DFT results

Task: estimate the transition-state theory on HSE06-D3(BJ)//r2SCAN+rVV10 result for the reaction O-H* + Hf(NO3)4 → O-Hf(NO3)3* + HNO3 on amorphous SiO$_{2}$ with 4.1 OH/nm² (surface cell area 1.45 nm², p = 10 Pa) (remark: r2SCAN+rVV10 missed its lab check on sticking probabilities; one patch of a glass that a learned potential made; the slab has a lower form).
Answer: log10 of the net rate per site in s⁻¹ at 150 °C, ignoring competing reactions 0.6, log10 of the net rate per site in s⁻¹ at 250 °C, ignoring competing reactions 0.1, log10 of the net rate per site in s⁻¹ at 350 °C, ignoring competing reactions -0.3 and log10 of the net rate per site in s⁻¹ at 450 °C, ignoring competing reactions -0.5